With rev-vdW-DF2, we obtain for the band of the Si-O stretch of OH bonded to Si (mixed with the motion of the slab's own bonds; bend of OH bonded to Si; the lower in wavenumber of 2 such; one mode per cell) at the reacting site before the step Zn-O-H* + Hf(NMe2)4 → Zn-O-Hf(NMe2)3* + HNMe2 (earlier: ZnMe2 binds at O-H and loses Me as CH4, then H2O replaces the grafted group's Me with OH, releasing CH4) on α-cristobalite SiO2(101) with 4.9 single silanols per nm² (1.6 nm² cell) (remark: not checked against measurements) a per-cell infrared absorption intensity for light polarized normal to the surface of 65 km/mol.